Formula, Symmetry, Case, Theory, Remark, Result
diamond cubic Si, Fd-3m, "interstitial tantalum (Ta(i)), charge 0, spin 1/2, about C3v symmetry, nucleus: Si with 4 Si at 2.32 to 2.35 Å, 4.84 Å from the atom with the most spin", DD-PBE0 on HSE06 geometries, sensitive to the k-mesh; the isotropic part lacks core polarization, ²⁹Si a_iso -49.6 MHz; ²⁹Si anisotropic hyperfine parameter b (with A∥ = a + 2b) -4.47 MHz
reaction Al(CH3CH(CH2)CH3)3* + TiCpCl3* → Al(CH3CH(CH2)CH3)3Cl* + TiCpCl2* on Al-terminated Al3Ti(110), -, -, RPBE//rev-vdW-DF2, this method puts whole depositions too far uphill, "reaction energy E_rxn, non-interacting separate adsorbates -0.74 eV"
"initially bare bixbyite In2O3(111), after replacing 6.8 O per nm² by S", -, lateral cell area of 1.78 nm², HSE06//r2SCAN+rVV10, -, "vacuum level offset between the modified and unmodified surfaces (modified minus unmodified), referenced to the bulk-like region of the slab 1.15 eV"
neutral Na atom interacting with a neutral Ca atom in vacuum, -, "lowest-lying state found, measured from the free-atom dissociation limit", scalar-relativistic r2SCAN, not checked against measurements, V(r = 0.125 Å) 11007.1 eV; V(r = 0.15 Å) 8045.0 eV; V(r = 0.2 Å) 4653.6 eV; V(r = 0.25 Å) 2916.5 eV; V(r = 0.3 Å) 1960.2 eV; V(r = 0.35 Å) 1399.2 eV
elementary step CH3CH(CH3)NC(CH3)NC(CH2)CH3* → CH3C(CH2)NC(CH3)NC(CH3)CH3* + H* on the Ni-terminated (100) surface of δ-Ni2Si (axes b < a < c), -, -, r2SCAN+rVV10//rev-vdW-DF2, not checked against measurements, "reaction energy E_rxn, non-interacting separate adsorbates 0.29 eV"
Zr5Sb3P, P63/mcm, relaxed using the r2SCAN functional, r2SCAN+SOC, -, average carrier speed at the Fermi level 3.31 ×10⁵ m/s
reaction Ni(CH2CHCH2)Cp(g) + Si2H6(g) → NiSi2(s) + 4 C2H2(g) + 4 H2(g), -, -, ωB97M(2) with measured sublimation enthalpies and rev-vdW-DF2's formation energy of the solid, the same calculation in ωB97M-V missed its lab check, ΔH_298K for the reaction 6.95 eV
tantalum-doped 2H-WS2 (P63/mmc) at a doping level of 3.7×10²⁰ atoms/cm³ (2% W-site substitution), -, "bulk layered material, ordered neutral dopants, lattice constants fixed at pristine r2SCAN+rVV10 values, SOC neglected", r2SCAN on r2SCAN+rVV10 geometries, not checked against measurements, "M_rms·V_cell for dopant scattering of holes (q = 0.46 Å⁻¹, states 0.34 eV from Ev) 120 eV Å³"
gas-phase negative ion formation via e⁻ + CBrI3 → CI3 + Br⁻, -, -, PBE0-D3(BJ)//ωB97X-D3(BJ), not checked against measurements, thermochemical onset at 0 K -1.17 eV
RhAl, Pm-3m, "interstitial oxygen (O(i)), most favorable site, O 2-fold coordinated to Al, μ_O referenced to H2O consumed and H2 formed", r2SCAN+rVV10 on rescaled r2SCAN geometries, not checked against measurements, heat of solution without zero-point correction 2.76 eV; ΔE_sol (with r2SCAN ZPE correction) 2.54 eV
gaseous GeH(OH)⁺, -, "doublet, cation of: hydrido(hydroxo)germanium", ωB97X-D3(BJ), -, center-to-ligand Ge-H separation 1.569 angstrom; distance between Ge and O 1.701 angstrom; H–Ge–O angle 110 deg
gas-phase dissociation SbH2(iPr)⁻ → SbH2 + iPr⁻, -, -, ωB97M-V//ωB97X-D3(BJ), not checked against measurements; the ion is at best metastable, reaction energy for dissociation at 0 K 1.72 eV
IrAl, Pm-3m, "randomly distributed substitutional Al on Ir sites, Ir-site fraction 12%, overall site fraction 6.1/100, no phonons, direction-averaged", r2SCAN + Kubo-Greenwood on PBEsol geometries, "not checked against measurements; over 15% unsure, as the sampled cells differ; the extrapolation to zero broadening is over 20% unsure; spin-orbit coupling, which is left out, would probably raise it", residual electrical resistivity 96.7 micro-ohm cm; residual electrical resistivity normalized by defect concentration 16 μΩ cm per % of sites
solid Al(NMe3)2Cl2H, -, "molecular crystal in the Pnma structure, primitive cell containing 4 formula units", r2SCAN+rVV10//rev-vdW-DF2, the same calculation in rev-vdW-DF2 missed its lab check on differences between like compounds, electronic sublimation energy (no vibrational corrections) 101.1 kJ/mol; estimated sublimation enthalpy ΔH_sub at 298 K (static ΔE_sub − 2RT) 96.2 kJ/mol
O interstitial near the amorphous HfO2/amorphous SiO2 interface, -, "1.8 Å into the amorphous HfO2 from interface 2, bonded to 4 Hf at charge +2, bonded to 2 Hf + 1 Si at charge -2", HISS, one site in one model; includes a wider rearrangement of the stack; the defect moves or rebonds away from this site; not converged with the cell's size; the same calculation in HSE06 missed its lab check, "disproportionation energy U_eff for 2 D^q → D^(q+1) + D^(q−1), q = +1 -0.86 eV; disproportionation energy U_eff for 2 D^q → D^(q+1) + D^(q−1), q = 0 1.48 eV"
"Si at the Σ3 symmetric tilt GB (coherent twin, plane (112), axis [1-10]) in bcc Mo", -, solute coverage of 1.37 nm⁻², GGA-PBEsol, the same calculation in r2SCAN missed its lab check, solute segregation energy from its most stable site in bulk Mo to the most favourable segregation site (negative for exothermic segregation) -0.15 eV